First-principles data

Sn3Br2I4 (P-3m1, trigonal), Sb at the Sn position (next to 3 Br and 3 I), 1 in 12 by HSE06 (remark: doubtful: the moment doesn't fit the electron count, so bands are partly filled on this k-mesh) => computed largest gap near EF 1.464 eV, computed energy gap between occupied and unoccupied states 0.000 eV, total spin magnetic moment of the cell 0.501 μB, max. atomic spin moment ms 0.255 μB
Sn2SbSe4 (Fdd2, orthorhombic), (100) slab, 6.9 Å film by r2SCAN => computed band-gap energy 0.00 eV
Sc3FeC3 (Cmcm), Pt substituting for Fe, 1 in 4 by r2SCAN => unit cell dimension a 8.254 Å, length of lattice vector b 9.600 Å, lattice constant c 4.676 Å, mean distance between the dopant and its 3 nearest neighbours 2.022 Å, ΔV_atom/V_atom 1.737 %
Ca2TaPt3Si4 (P-4m2, tetragonal) by HSE06 => density of states N(E) averaged over approximately EF ± 0.4 eV 0.307 states/eV per atom
Sc3Te4 (C2/m), (001) surface, 12.6 Å film by HSE06 => computed band-gap energy 0.00 eV
W8Cr (I4/mmm) by PBEsol => density of states N(E) averaged over approximately EF ± 0.2 eV 0.500 states/eV per atom, shear modulus (VRH average) 150.4 GPa, Hill-averaged Young's modulus 389.5 GPa, C11 537.8 GPa, C12 204.9 GPa, C13 206.4 GPa
NbW3 (Fm-3m, cubic) by HSE06 => computed band-gap energy 0.00 eV
MnNiSn (F-43m), (110) surface, 10.2 Å film by r2SCAN+rVV10 => magnetic moment per atom 1.35 μ_B/atom
ZrSnS2Se2 (Pmn21), sheet, 1 layer by r2SCAN+D3(BJ) (remark: doubtful: it includes the strain energy of another functional's geometry) => formation energy per atom -0.98 eV/atom
alpha-Li7VN4, neutral vanadium vacancy, 48-atom cell, from the pure elements by mBEEF (remark: doubtful: it includes the strain energy of another functional's geometry) => E_f 11.87 eV
Ba2ZrSnO6 (Fm-3m, cubic) by WC => E_mix (ref. BaZrO3 and BaSnO3, both I4/mcm) -33.00 meV per atom
SrCa2V2O8 (C2/m) by HSE06 => theoretical density 3.786 g/cm³, mean distance to the closest neighbouring atom 1.856 Å, unit cell dimension a 9.913 Å, length of lattice vector b 5.527 Å, lattice constant c 7.003 Å, β (conventional cell) 114.6 deg
SrAuAs (P-6m2, hexagonal), Cu at the Au position (site 2 of 2), 1 in 12 by r2SCAN+SOC => density of states N(E) averaged over approximately EF ± 0.4 eV 0.112 states/eV per atom
RhCu3 (I4/mmm, tetragonal), (100) slab, 3.7 Å film by r2SCAN => workfunction 4.79 eV
V2AlC MAX phase (P63/mmc), Bi substituting for V, 1 in 16 by HSE06 => density of states N(E) averaged over approximately EF ± 0.4 eV 0.415 states/eV per atom
Ti2Ru3Ni2Al3 (C2/m, monoclinic) by LDA (remark: doubtful: it includes the strain energy of another functional's geometry) => formation energy per atom -0.69 eV/atom
ScV2 (I4/mmm, tetragonal) by LDA => density of states N(E) averaged over approximately EF ± 0.2 eV 0.978 states/eV per atom, ⟨vF⟩ 2.712 10⁵ m/s
WAl5 (P-1), neutral W-on-Al antisite (next to 9 Al and 3 W), 36-atom cell by r2SCAN => density of states N(E) averaged over approximately EF ± 0.4 eV 0.259 states/eV per atom
Sc2HfIr9 (P4/mmm, tetragonal), neutral Sc vacancy, 24-atom cell, from the pure elements by PET-OMAD-S (machine-learned potential) => E_f 5.11 eV
AlN (R3m, rhombohedral), neutral Al vacancy (site 1 of 5), 70-atom cell by r2SCAN => total spin magnetic moment of the cell 3 μB, max. atomic spin moment ms 0.530 μB
HfZrTa2Se8, nanosheet by PBEsol => density of states N(E) averaged over approximately EF ± 0.4 eV 0.388 states/eV per atom
SrNi2Si2N (I4/mmm, tetragonal) by r2SCAN+SOC => density of states N(E) averaged over approximately EF ± 0.4 eV 0.343 states/eV per atom
AgTeO3 (P2_1/m, monoclinic), Zn at the Ag position (3-fold site), 12.5% Zn by r2SCAN => unit cell dimension a 5.480 Å, length of lattice vector b 7.477 Å, lattice constant c 6.896 Å, mean distance between the dopant and its 3 nearest neighbours 1.940 Å, ΔV_atom/V_atom 1.033 %
Rb2Ba2AsSb (P4mm, tetragonal) by GW (G0W0 from HSE06) => computed band-gap energy 1.46 eV